First-principles data

When unstrained C (diamond, Fd-3m) is measured, the electron mass is 0.386 m_e (single crystal, conductivity, time-resolved cyclotron resonance). With GGA-PBE, we obtain for lonsdaleite (C) (+1.6% biaxial (0001) strain at constant perpendicular cell length) an electron effective mass of 0.39 electron masses.
Calculations on monoclinic MnFe4Pt2Co3 [Pm] with PET-OMat-S (machine-learned potential) (remark: without LO-TO splitting) yield a highest zone-center phonon of 281 cm⁻¹.
With PBE+SOC, we obtain for trigonal CaAgGaSb2 [P3m1] a density of states within about 0.2 eV of the Fermi level of 0.285 states/eV per atom.
Calculations on a two-dimensional crystal of AlFeP2S6 (+2.4% uniaxial strain along the shortest lattice vector) with PET-OMat-S (machine-learned potential) yield an energy relative to the unstrained cell of 3.881 meV/atom and a uniaxial stress, positive in tension of 1.694 N/m.